Computed values

| formula | space group | system | method | remark | result |
|---|---|---|---|---|---|
| Si(111), with one CH3 on each top Si atom | - | recoil ejection of Si(CH3) from the surface, kick along the outward normal to the group Si(CH3) as a whole, which has 3 Si-Si bonds to the surface and whose Si lies 2.30 Å below the highest atom, 1.15 nm² cell at 0 K, one trajectory after a recoil of 8.971 eV | r2SCAN molecular dynamics | - | normal kinetic energy of Si(CH3) at 120.76 fs 0.60 eV; normal kinetic energy of Si(CH3) at 152.26 fs 0.58 eV |
| gaseous SbEtCl2 | - | - | PBE0-D3(BJ) | - | Sb-C bond length (central atom to ligand) 2.154 Å; Sb-Cl bond length (central atom to ligand) 2.353 Å; IAO partial charge of the central Sb atom 0.96 e; QTAIM charge on the central Sb 1.40 e |
| a single Ir adatom on bare GaN(10-10) | - | - | transition-state theory on HSE06//r2SCAN+rVV10 with r2SCAN+rVV10's prefactor | the same calculation in r2SCAN+rVV10 missed its lab check on barriers; assumes that the spin changes freely along the path | hopping rate per path in the easiest direction at 25 °C 0.17 s⁻¹; hopping rate per path in the easiest direction at 100 °C 86 s⁻¹; hopping rate per path in the easiest direction at 250 °C 100000 s⁻¹; hopping rate per path in the easiest direction at 400 °C 5.1e+06 s⁻¹ |
| a-InGaZnO4 (low density, 4.75 g/cc) | - | O atom (bonded to 2 In and 1 Zn at 1.94 to 2.09 Å), sample 5, generated by quenching, no defect introduced | HSE06 on r2SCAN geometries | such values missed their lab check; a learned potential made the glass | NQCC C_Q for ¹⁷O 4.16 MHz |
| Ca in place of Li at the 180° domain wall on (11-20) in R3c LiNbO3 | - | the Y wall, charge +1, defect at (0.25, 0.25, 0.25) of the non-polar parent's rhombohedral cell, one defect per 82 Å² of wall | LDA on r2SCAN+rVV10 geometries | not checked against measurements | energy barrier for moving the defect-free domain wall over the same wall area 0.141 eV |
| the reaction Ta(NH2)Cl3* → Ta(NH)Cl3* + H* on N-terminated ε-TaN(10-11) | - | - | rev-vdW-DF2 | the saddle is mainly another motion than the bond's breaking; further bonds break past the saddle | nitrogen-hydrogen distance in the activated complex (bond being broken) 1.06 Å; ν_imag of the transition state (magnitude, slab frozen) 113 cm-1; net Bader charge of the adsorbate at the transition state -0.55 e; change in forward activation energy on including zero-point energy -0.07 eV |
| substrate-free brookite-type TiO2 film ((001) orientation, 6 cation layers) | - | Miller indices referred to a 9.2 × 5.4 × 5.1 Å cell, under -2% biaxial strain, clean surfaces | r2SCAN on r2SCAN+rVV10 geometries | not checked against measurements; these methods wrongly put other TiO2 phases below rutile | energy relative to the bulk rutile (P42/mnm) phase without strain 291.8 meV per cation; energy of the equally strained crystal that it was cut from relative to the bulk rutile (P42/mnm) phase without strain 1.8 meV per cation |
| Br-covered Cu(110) at a coverage of 8.4 Br atoms/nm², starting from the clean surface | - | reaction HBr(g) → Br(surface) + 1/2 H2(g), surface unit cell of 0.72 nm² | r2SCAN+rVV10 | this method missed its lab check | average ΔE of reaction over the coverage range from zero to the present coverage -1.59 eV |
| reaction Ta(CH3C(CH2)(CH3)N)(N(CH3)2)3* → Ta(N(CH3)2)3* + CH3C(CH2)(CH3)N* on Al-terminated Al3Ta(110) | - | - | rev-vdW-DF2 | - | tantalum-nitrogen distance in the activated complex (bond being broken) 3.13 Å; ν_imag of the transition state (magnitude, slab frozen) 85 cm-1; net Bader charge of the adsorbate at the transition state -2.92 e; change in forward activation energy on including zero-point energy -0.08 eV |
| gas-phase reaction CoBr2 + SiH4 → CoHBr + SiH3Br | - | - | transition-state theory on r2SCAN-D4//PBE0-D3(BJ) | not checked against measurements; the saddle lies below the separated products; oxidative addition wasn't searched | log10 of the reaction frequency per molecule (s⁻¹) in 100 Pa of co-reactant at 200 °C -3.5; log10 of the reaction frequency per molecule (s⁻¹) in 100 Pa of co-reactant at 300 °C -2.2; log10 of the reaction frequency per molecule (s⁻¹) in 100 Pa of co-reactant at 400 °C -1.2 |
| bare, unpassivated (110) InP | - | surface In atom (bonded to 3 P, and to F of the adsorbate; 0.3 Å below the adsorbate-free surface's top heavy atom) beside reacted F2 (split into F (on P) and F (on In)), coverage = 0.68/nm2 | r2SCAN+rVV10 | other products may be lower | shortest In-P bond distance 2.51 Å; maximum In–P bond length 2.65 Å; surface–adsorbate In–F bond length 1.98 Å |
| Rh(211) with adsorbed PF3 | - | - | r2SCAN+rVV10//rev-vdW-DF2 | the same calculation in rev-vdW-DF2 missed its lab check; the slab's lower magnetic state isn't used | E_ad (negative = bound) -2.27 eV; formation energy taking HF(g), PH3(g) and H2(g) as reference states -3.67 eV |
| the gas-phase dissociative ionization e⁻ + C6H5I → C6H4I⁺ (SMILES Ic1[c]cccc1) + H + 2 e⁻ | - | parent molecule: iodobenzene | B2GP-PLYP-D3(BJ)//ωB97X-D3(BJ) | this method's mean absolute error is over its lab check's limit | 0 K thermochemical threshold energy 13.04 eV |
| gas-phase dissociative ionization e⁻ + BH3(PMe3) → BH3 + PMe3⁺ + 2 e⁻ | - | - | ωB97M-V//ωB97X-D3(BJ) | not checked against measurements | 0 K thermochemical threshold energy 9.42 eV |
| aqueous-phase [GeF3(OH)2]− | - | five-coordinate TBP, S = 0 | B3LYP-D4/C-PCM with no outer waters | - | highest harmonic vibrational frequency 3784 cm-1 |
| ordered Ge0.25Si0.75 | P-4m2 | substitutional Ag impurity at the Si site (AgSi), ordered alloy, 2g site coordinated by 2 Si and 2 Ge, mean distance 2.38 Å | DD-RSH-CAM | this method missed its lab check on levels | ZPL energy for hole capture by the -1 charge state 0.58 eV; relaxation energy for hole capture in charge state -1 0.07 eV; PL peak position for radiative hole capture by the -1 charge state 0.51 eV; PL FWHM (300 K, hole capture, initial charge -1) 0.14 eV |